Calculated properties

formula & space group & system & functional & remark & result \\
\hline
surface reaction HCOOH_ads → HCOO_ads + H_ads on Ru(10-15) with 8.9 × 10¹⁴ cm⁻² of preadsorbed O & - & periodic surface cell of 1.35 square nanometres & rev-vdW-DF2 & this method missed its lab check on clean surfaces' barriers; the layer rearranges into a higher form than its reference, and a lower one may exist; the search may have missed a lower arrangement of the layer; any barrier to entering the layer is left out & transition-state energy relative to the gas-phase reactant -0.05 eV \\
Cl on O's site in amorphous Ga2O3 & - & at an O site originally bonded to Ga at 1.81 Å, Ga at 1.87 Å, Ga at 1.92 Å & r2SCAN & a learned potential made the glass; not checked against measurements; one site in one model & Fermi level, counted upwards from the conduction band minimum, at which the ion takes two electrons and parts into a neutral O vacancy and a distant ion (charge +1) -0.52 eV \\
an Al vacancy near the interface of pseudomorphic Al0.25Ga0.75N on GaN(0001) & - & 1.0 Å into the Al0.25Ga0.75N from interface 2, the N face, (000-1), of GaN against Al0.25Ga0.75N, at a site bonded to 4 N & TASK & one site in one model; one charge is only metastable; the defect moves or rebonds away from this site; the same calculation in HSE06 missed its lab check & +4/+3 trap level above the GaN valence band edge -0.73 eV \\
TaAl3 & I4/mmm, no. 139 & TiAl3-type (D022) structure, pulled in tension along [001] under a constant hydrostatic pressure of 8 GPa, other stresses allowed to relax, with stress and strain zeroed at the pressurized state & r2SCAN & past the first instability in r2SCAN & lateral strain ε_lat parallel to [100] at 17.5% axial extension -1.8 %; lateral strain ε_lat parallel to [100] at 20% axial extension -2.0 %; lateral strain ε_lat parallel to [100] at 22.5% axial extension -2.2 %; lateral strain ε_lat parallel to [100] at 25% axial extension -2.3 %; lateral strain ε_lat parallel to [100] at 27.5% axial extension -2.5 %; lateral strain ε_lat parallel to [100] at 30% axial extension -2.6 % \\
CoAl & Pm-3m & in compression along [111], other stresses relaxed & r2SCAN & past the first instability in r2SCAN & transverse strain perpendicular to the loading direction and to [1-10] at 18% compressive strain 3.4 %; transverse strain perpendicular to the loading direction and to [1-10] at 20% compressive strain 3.9 %; transverse strain perpendicular to the loading direction and to [1-10] at 22% compressive strain 4.4 %; transverse strain perpendicular to the loading direction and to [1-10] at 24% compressive strain 5.0 %; transverse strain perpendicular to the loading direction and to [1-10] at 26% compressive strain 5.8 %; transverse strain perpendicular to the loading direction and to [1-10] at 28% compressive strain 6.5 % \\
cubic Sc2O3 & Ia-3 & interstitial Ni, with the pure elements as reservoirs & HSE06 & a lower state may be missing; a hybrid suits this metal reservoir poorly; not checked against measurements & energy of defect formation with the Fermi level at the gap centre 1.86 eV; lowest-formation-energy charge state at midgap 2 e; E_f(q = +4, EF = E_VBM) -4.48 eV; E_f(q = +3, EF = E_VBM) -4.25 eV; E_f(q = +2, EF = E_VBM) -3.85 eV; E_f(q = +1, EF = E_VBM) -0.62 eV \\
amorphous 2:3:1 indium-gallium-zinc oxide & - & O atom (bonded to 1 In and 2 Ga; 3.07 Å from the defect) at an O vacancy (charge +2; the missing O was bonded to 2 Ga and 1 Zn; nearest metals Zn at 2.2 Å, In at 2.5 Å, Ga at 2.7 Å, Ga at 3.0 Å and Zn at 3.2 Å) & HSE06 on r²SCAN geometries & such values missed their lab check; a learned potential made the glass & electric quadrupole coupling constant C_Q of the O-17 nucleus 6.17 MHz \\
Ta2O5 (amorphous, 4.7 surface OH per nm²) & - & C atom (in C3H7AlO; bonded to H, O and 2 C) of the adsorbed product of the step O-H* + O-AlMe(OiPr)* → (O)2Al(OiPr)* + CH4 (earlier: AlMe2(OiPr) monomer binds at O-H and loses Me as CH4), 0.79 nm⁻² coverage & PBEsol ΔSCF on r²SCAN+rVV10 geometries & its lab check passed, but had no case like this; one small patch, and a learned potential made the glass; the surface is metastable, as it has a lower form; the product may have lower forms & C 1s BE (vs. E_vac of the adsorbate-free surface, one-point calibration to experiment) 291.13 eV \\
gas-phase proton-transfer reaction NbCl4I + HI → NbCl3I2 + HCl & - & - & ωB97X-D3(BJ) & - & reaction entropy change ΔS at 298 K and a pressure of 1 bar -2.6 J/(mol K); ΔZPE_rxn 1.9 kJ mol⁻¹ \\
In adatom at a close-packed Ta(110) step & - & - & r²SCAN+rVV10 & this method missed its lab check on metal adatoms; the slab's magnetism may be an artefact & Ead at the lower side of the step edge (isolated-atom reference, negative = stable) -3.942 eV \\
C-type Y2O3 & - & Ge substituting for Y adjacent to Ge substituting for Y, energetically preferred configuration in each charge state & HSE06 & it may have changed its form; not checked against measurements & ε(0/-2) − E_VBM at +2% (001) biaxial strain, lowest-energy orientation 3.926 eV \\
CuCl2(001) facet & - & reaction Cu(Me2amd)* + Cl* + H(Me2amd)(g) → Cu(Me2amd)2* + HCl(g) (Me2amd = N,N'-dimethylacetamidinate) at a top Cu atom (originally bonded to 4 Cl), in-plane supercell area: 1.67 nm2 & RPBE//r²SCAN+rVV10 & not checked against measurements; a ligand is more a radical than an anion; a lower magnetic state may exist; a state is an ion pair, not a neutral adsorbed molecule; a state may be metastable; an electron also moves, which the equation doesn't show; its electronic state is in doubt & ligand uptake energy (negative = exothermic) -0.03 eV \\
bare a-Al2O3 surface & - & Cl atom (bonded to Al, and to Al of the surface; Cl-Al 2.28 Å, Cl-surface Al 2.29 Å) of intact adsorbed AlCl3, 0.90 nm⁻² coverage & HSE06 ΔSCF on r²SCAN+rVV10 geometries & its lab check passed, but had no case like this; one small patch, and a learned potential made the glass; partly dissociated, with a bond stretched by over 18%; a bond of the surface opens & Cl 2p3/2 BE (vs. E_vac of the adsorbate-free surface, one-point calibration to experiment) 205.97 eV \\
MgO & Fm-3m, no. 225 & B substituting for Mg adjacent to B substituting for Mg, charge -1, C2v symmetry, atom: the other of the defect's two B, with 2 O, 1 B and 1 Mg as neighbours & r2SCAN & - & largest eigenvalue of the on-site force-constant matrix (all other atoms held fixed) 51.4 eV/Å²; on-site IFC (intermediate axis, other atoms fixed) 22.9 eV/Å²; lowest eigenvalue of the single-atom Hessian (all other atoms frozen) 10.6 eV/Å² \\
defective α-AlF3(01-12) surface with one AlF3 added as an ad-unit & - & ligand transfer F* + AlCl(CH3)2 → CH3* + AlFCl(CH3), which hands CH3 to the added Al atom (originally bonded to 5 F), in-plane supercell area: 1.92 nm2 & RPBE//r²SCAN+rVV10 & r2SCAN+rVV10 missed its lab check on barriers; a higher saddle may lie on the way; a more strongly bound state lies off this path; the barrier may be largely the molecule's release from another site & max_(i<j) (Ej − Ei) along the reaction path, including desorption 1.35 eV \\
4H-SiC(000-1):H (one H per top C atom) following adsorption of 4.1 HF per square nanometre & - & in-plane supercell area: 0.98 nm2 & r²SCAN+rVV10 & a rebuilt layer, which a real surface needn't reach; on the hexagonally stacked one of this polytype's two terraces & average Bader charge on added H atoms coordinated to 1 C -0.02 e; average H–C bond length of added H bonded to 1 C 1.084 Å \\
amorphous ternary oxide containing indium and gallium in a mole ratio of 2 to 1 & - & O atom (neighbours In at 2.08 Å (which has 5 O), In at 2.09 Å (5 O), In at 2.24 Å (6 O); 2.63 Å from the defect) at an O vacancy (charge +2; the missing O was bonded to 2 In and 1 Ga; nearest metals Ga at 2.1 Å, In at 2.3 Å, In at 2.4 Å, In at 3.4 Å and In at 3.6 Å) & r²SCAN with a full core hole & such values missed their lab check; a learned potential made the glass & O K-edge onset energy relative to that of the same atom in the defect-free cell -1.03 eV; shift of the intensity-weighted mean energy of the O K-edge absorption vs. the same atom with the defect absent -0.35 eV \\
diffusion of the pair of substitutional Cl and a vacancy on Si sites along the Σ3 (112)[1-10] symmetric tilt grain boundary in fluorite CoSi2 & - & - & PBEsol & not checked against measurements & E_segr vs the same defect in bulk CoSi2 (<0 = bound) -1.57 eV \\
HfZrO4 & Pc & Sr on Hf's site next to Sr on Hf's site, polar orthorhombic phase, Hf and Zr in alternate (001) planes, charge -2, atom: O with 1 O at 1.50 Å, 1 Zr at 2.11 Å, 2 Sr at 2.34 to 2.47 Å and 1 Hf at 2.81 Å, 2.3 Å from the defect & PBEsol ΔSCF on r²SCAN geometries & such values missed their lab check; less sure, as charge may have moved towards the hole & O 1s binding energy shift with respect to the corresponding site in the pristine bulk 2.19 eV; ΔEB(O 1s) relative to the perfect-crystal O site average 1.96 eV \\
amorphous ternary oxide containing indium and zinc in a mole ratio of 2 to 1 & - & O atom (bonded to 2 In and 1 Zn; 3.74 Å from the defect) at interstitial H (charge -1; as H on metal; nearest metals Zn at 1.7 Å, In at 2.1 Å, In at 2.2 Å, In at 3.0 Å and In at 3.0 Å) & LAK on r²SCAN geometries & such values missed their lab check; a learned potential made the glass; usually not the lowest form at this charge & electric quadrupole coupling constant C_Q of the O-17 nucleus 2.85 MHz \\
NO adsorbed on bare wurtzite ZnO(10-10) & - & coverage 0.75 per nm², intact & r²SCAN+rVV10 & - & Q_Bader(adsorbate), net -0.05 e; adsorbate-induced shift of the vacuum level -0.15 eV; modulus of the adsorbate's Hirshfeld-projected spin magnetic moment 0.90 Bohr magnetons \\
one adsorbed Ag atom on the bare (110) surface of GaAs & - & - & r²SCAN+rVV10 & - & minimum adatom–As distance at the TS of the lowest-barrier hop 2.67 Å; perpendicular height at the transition state for the most favourable hop, referenced to the clean surface's highest atom 0.33 Å; Bader charge at the saddle point of the lowest-barrier hop 0.14 e; abs(ms) of the adatom from Hirshfeld partitioning, saddle point of the lowest-barrier hop 0.12 Bohr magnetons \\
a-InGaZnO4 (cooling rate 270 K/ps) & - & O atom (bonded to 3 In and 1 Ga; 2.92 Å from the defect) at interstitial H (charge +1; as a hydroxyl; nearest metals Ga at 2.4 Å, Zn at 2.5 Å, Ga at 3.2 Å, Ga at 3.3 Å and In at 3.4 Å) & r2SCAN & such values missed their lab check; a learned potential made the glass & electric quadrupole coupling constant C_Q of the O-17 nucleus 2.63 MHz; quadrupolar asymmetry parameter ηQ 0.77 \\
Pca2_1 Hf0.5Zr0.5O2(111) ferroelectric capacitor with Pt(111) electrodes under short-circuit boundary conditions & - & 6 cation planes thick, ordered alloy, fcc Pt strained to fit the film, abrupt single-domain model, polarization counted from cubic fluorite, with 1/2 N added for each outermost cation at its top interface, polarized away from the top interface, at the interface that the polarization points away from & r²SCAN+rVV10 & not checked against measurements; an electrode reconstructed & areal density of N-N bonds 2.2 per nm²; shortest length of N-N bonds 1.20 Å; mean length of N-N bonds 1.20 Å \\